Compound, Symmetry, Case, Functional, Remark, "Defect-induced change in the 1s binding energy of one nitrogen atom 0.6 Å from the center of the defect (initial-state model, relative to the perfect crystal) [eV]", "Defect-induced change in the 2p binding energy of one silicon atom 2.3 Å from the center of the defect (initial-state model, relative to the perfect crystal) [eV]", "Defect-induced change in the 1s binding energy of one nitrogen atom 2.3 Å from the center of the defect (initial-state model, relative to the perfect crystal) [eV]", "Defect-induced change in the 1s binding energy of one nitrogen atom 2.6 Å from the center of the defect (initial-state model, relative to the perfect crystal) [eV]", "Initial-state N 1s BE shift vs. pristine bulk (one atom at 2.7 Å from the defect center, lower-valued of 2 distinct environments there) [eV]", "N 1s BE(defective) − BE(pristine), initial state only, single atom, higher-valued of 2 kinds of site at 2.7 Å from the defect centre [eV]"
β-Si3N4, P6_3/m, "Ge-C pair (Ge_Si–C_Si), q = -2", r2SCAN, such values missed their lab check, -0.47, -1.19, -0.45, -3.30, -1.16, -1.00